DFT results

formula; case; functional; remark; band composition (share of the assigned motion) [%]
alpha-cristobalite SiO2 (101) surface carrying 4.9 × 10¹⁴ single silanols/cm²; "band of the umbrella of CH3 bonded to C (mixed with the bend of CH bonded to two C and O; 5 modes per cell) at the reacting site after the step O-SiMe3* + [AlMe2(OiPr)]2 → O-Al2Me3(OiPr)2* + SiMe4 (earlier: SiMe3(NMe2) binds at O-H and loses NMe2 as HNMe2), supercell cross-section 1.6 nm²"; r2SCAN+rVV10; the product may have lower forms; 71